Calculated properties

bare Mo(110) surface, gain peak (mostly the rock of CH3 bonded to C) in the infrared difference spectrum (after less before, reacting groups only, field normal to the surface, 20 cm-1 line width) of the step ZnEt2 → ZnEt* + Et*, A_cell = 1.1 nm²; r2SCAN+rVV10 (remark: not checked against measurements; the product may have lower forms); IR band strength gained per cell, quoted for a single line with the same peak height 25 km/mol
rutile TiO2 (P4_2/mnm), point defect Pt_Ti, charge -1, spin 1/2, about D2h symmetry, nucleus: O with 3 Ti at 1.95 Å, 4.55 Å from the atom with the most spin, mean of 2 alike; PBEsol on HSE06 geometries; isotropic ¹⁷O HFCC -1.50 MHz; anisotropic ¹⁷O hyperfine coupling constant b (A∥ = a + 2b) -1.30 MHz; ¹⁷O CQ 0.86 MHz; atomic spin population (Voronoi partitioning) 0.009 electrons